CF₃⁻ + CHF₂⁺ ion-pair channel of gas-phase C₂HF₅ under electron impact, parent molecule: pentafluoroethane / ωB97M-V//ωB97X-D3(BJ) (remark: not checked against measurements) / thermochemical threshold energy at 0 K: 10.89 eV
gas-phase dissociative ionization e⁻ + Zr(MeCp)(OMe) → Zr(OMe) + MeCp⁺ + 2 e⁻ / ωB97M-V//ωB97X-D3(BJ) (remark: not checked against measurements; a ground state's spin is unsure) / thermochemical threshold energy at 0 K: 12.34 eV
ion-pair production in the gas phase (e + GeFBr₃ → GeFBr₂⁺ + Br⁻ + e) / CCSD(T)//ωB97X-D3(BJ) (remark: not checked against measurements) / thermochemical threshold energy at 0 K: 8.43 eV
non-resonant production of the Lu⁺/O⁻ ion pair by electron impact on gaseous LuO / CCSD(T)//ωB97X-D3(BJ) (remark: not checked against measurements) / thermochemical threshold energy at 0 K: 10.51 eV
the gas-phase dissociative electron attachment e⁻ + Zr(NH2)(NMe2)2 → Zr(NMe2)2 + NH2⁻ / B2GP-PLYP-D3(BJ)//ωB97X-D3(BJ) (remark: not checked against measurements; a ground state's spin is unsure) / thermochemical threshold energy at 0 K: 3.86 eV
the gas-phase ion-pair formation e⁻ + Si2 → Si⁺ + Si⁻ + e⁻, parent molecule: disilicon / ωB97M-V//ωB97X-D3(BJ) (remark: not checked against measurements) / thermochemical threshold energy at 0 K: 9.95 eV
electron-induced loss of a singly charged bromine cation from gas-phase SnBrI₃ leaving neutral SnI₃ and 2 free electrons / PBE0-D3(BJ)//ωB97X-D3(BJ) (remark: not checked against measurements) / thermochemical threshold energy at 0 K: 14.58 eV
O atom elimination from RuOF₂ upon gas-phase electron capture to leave the RuF₂⁻ anion / r²SCAN-D4//ωB97X-D3(BJ) (remark: not checked against measurements) / thermochemical threshold energy at 0 K: 2.58 eV
gas-phase DEA channel Co(CO)₂(NO)(N₂) + e⁻ → Co(CO)₂(N₂)⁻ + NO / ωB97M-V//ωB97X-D3(BJ) (remark: not checked against measurements; the double hybrid and the other functionals disagree; spin-contaminated) / thermochemical threshold energy at 0 K: 0.61 eV
IrF(CO)⁻ + CO⁺ ion-pair channel of gas-phase IrF(CO)₂ under electron impact / ωB97M-V//ωB97X-D3(BJ) (remark: not checked against measurements) / thermochemical threshold energy at 0 K: 13.52 eV
gas-phase dissociative electron attachment e⁻ + TiCl2(OMe)2 → TiCl(OMe)2 + Cl⁻ / PBE0-D3(BJ)//ωB97X-D3(BJ) (remark: not checked against measurements) / thermochemical threshold energy at 0 K: 0.58 eV
the gas-phase ion-pair formation e⁻ + CHCl=CHCl → CHClCH⁺ (rearranged) + Cl⁻ + e⁻, parent molecule: (Z)-1,2-dichloroethylene / PBE0-D3(BJ)//ωB97X-D3(BJ) (remark: not checked against measurements) / thermochemical threshold energy at 0 K: 8.51 eV
ion-pair production in the gas phase (e + CoHCl → CoCl⁺ + H⁻ + e) / r²SCAN-D4//ωB97X-D3(BJ) (remark: not checked against measurements) / thermochemical threshold energy at 0 K: 10.64 eV
the gas-phase dissociative electron attachment e⁻ + InBr3(PMe3) → InBr3⁻ + PMe3 / PBE0-D3(BJ)//ωB97X-D3(BJ) (remark: not checked against measurements) / thermochemical threshold energy at 0 K: -0.91 eV
the gas-phase dissociative electron attachment e⁻ + SnBrI → SnBr⁻ + I / PBE0-D3(BJ)//ωB97X-D3(BJ) (remark: not checked against measurements) / thermochemical threshold energy at 0 K: 1.30 eV
gas-phase dissociative ionization e⁻ + MoCl(NMe2) → MoCl + NMe2⁺ + 2 e⁻ / B2GP-PLYP-D3(BJ)//ωB97X-D3(BJ) (remark: not checked against measurements; a ground state's spin is unsure; the ion is taken intact, though it has a lower isomer) / thermochemical threshold energy at 0 K: 11.96 eV
gas-phase dissociative ionization e⁻ + AlMe(nBu) → AlMe + nBu⁺ (rearranged) + 2 e⁻ / PBE0-D3(BJ)//ωB97X-D3(BJ) (remark: not checked against measurements) / thermochemical threshold energy at 0 K: 8.81 eV
the gas-phase dissociative ionization e⁻ + AsH2 → AsH + H⁺ + 2 e⁻ / CCSD(T)//ωB97X-D3(BJ) (remark: not checked against measurements) / thermochemical threshold energy at 0 K: 16.50 eV
gas-phase ion-pair formation e⁻ + SiMeF2 → SiF2⁻ + CH3⁺ + e⁻ / ωB97M-V//ωB97X-D3(BJ) (remark: not checked against measurements) / thermochemical threshold energy at 0 K: 11.17 eV
the gas-phase dissociative electron attachment e⁻ + InCl2(NHtBu) → InCl(NHtBu) + Cl⁻ / ωB97M-V//ωB97X-D3(BJ) (remark: not checked against measurements) / thermochemical threshold energy at 0 K: 0.32 eV
gas-phase dissociative electron attachment e⁻ + SnH3Et → SnH3⁻ + C2H5 / CCSD(T)//ωB97X-D3(BJ) (remark: not checked against measurements) / thermochemical threshold energy at 0 K: 0.88 eV
I atom elimination from SnF₂I upon gas-phase electron capture to leave the SnF₂⁻ anion / B2GP-PLYP-D3(BJ)//ωB97X-D3(BJ) (remark: not checked against measurements) / thermochemical threshold energy at 0 K: -0.52 eV
ion-pair production in the gas phase (e + WO₂H → WO₂⁺ + H⁻ + e) / CCSD(T)//ωB97X-D3(BJ) (remark: not checked against measurements; some of this molecule's thresholds have a large triples correction) / thermochemical threshold energy at 0 K: 11.20 eV
electron-induced loss of a singly charged fluorine cation from gas-phase PtOF₂ leaving neutral PtOF and 2 free electrons / ωB97M-V//ωB97X-D3(BJ) (remark: not checked against measurements; a ground state's spin is unsure) / thermochemical threshold energy at 0 K: 19.96 eV
gas-phase dissociative electron attachment e⁻ + Ir(MeCp) → Ir⁻ + MeCp / PBE0-D3(BJ)//ωB97X-D3(BJ) (remark: not checked against measurements) / thermochemical threshold energy at 0 K: 1.43 eV
MoF⁺ + S + 2e⁻ channel in electron ionization of gaseous MoSF / PBE0-D3(BJ)//ωB97X-D3(BJ) (remark: not checked against measurements) / thermochemical threshold energy at 0 K: 12.53 eV
gas-phase dissociative ionization e⁻ + AlH2(NHMe) → AlH(NHMe) + H⁺ + 2 e⁻ / ωB97M-V//ωB97X-D3(BJ) (remark: not checked against measurements) / thermochemical threshold energy at 0 K: 17.18 eV
the gas-phase ion-pair formation e⁻ + Ir(hfac)(CO) → Ir(hfac)⁻ + CO⁺ + e⁻, hfac: hexafluoroacetylacetonato / r²SCAN-D4//ωB97X-D3(BJ) (remark: not checked against measurements) / thermochemical threshold energy at 0 K: 15.25 eV
process e⁻ + In(O₂CH)₂ → In(O₂CH) + O₂CH⁻ (dissociative attachment, gas phase) / CCSD(T)//ωB97X-D3(BJ) (remark: not checked against measurements) / thermochemical threshold energy at 0 K: -1.29 eV
gas-phase dissociative ionization e⁻ + α-terpinene → C10H15 (SMILES C[C](C)C1=CC=C(C)CC1) + H⁺ + 2 e⁻, parent molecule: 1-isopropyl-4-methyl-1,3-cyclohexadiene / r²SCAN-D4//ωB97X-D3(BJ) / thermochemical threshold energy at 0 K: 16.54 eV
gas-phase dissociative ionization e⁻ + Sb(SiMe3)3 → Sb(SiMe3)2⁺ + SiMe3 + 2 e⁻ / r²SCAN-D4//ωB97X-D3(BJ) (remark: not checked against measurements; a ground state's spin is unsure) / thermochemical threshold energy at 0 K: 9.70 eV
ion-pair production in the gas phase (e + ZrOF → ZrO⁺ + F⁻ + e) / ωB97M-V//ωB97X-D3(BJ) (remark: not checked against measurements) / thermochemical threshold energy at 0 K: 9.62 eV